Calculated properties

PtSrRa₂O₆ [Fm-3m] / r2SCAN+SOC / density of states within about 0.4 eV of the Fermi level: 0.588 states/eV per atom
La2Zn6Ge3 [P-62m] / DFT-r2SCAN / density of states within about 0.4 eV of the Fermi level: 0.150 states/eV per atom
AuSr₂N(1 1 0) surface [P2₁/m], 8.9 Å thick / DFT (LDA) (remark: doubtful: it includes the strain energy of another functional's geometry) / surface energy: 0.92 J/m²
FeNi5As [P4/mmm] / mBEEF / net magnetic moment: 0.74 μB per atom